compound  symmetry  method  result
Zr6ZnAg  No. 200  PBEsol  calculated energy gap 0.00 eV
3R-MoS2  No. 160  LDA  wavenumber of the lowest-lying optical phonon at the Brillouin zone centre (negative if imaginary) 291.5 cm^-1